Formula & Method & Remark & Hopping barrier along the easiest diffusion direction [eV] \\
\hline
Ta adatom on Hf(0001) & r2SCAN+rVV10 & this method missed its lab check on barriers; the slab's magnetism may be an artefact & 0.078 \\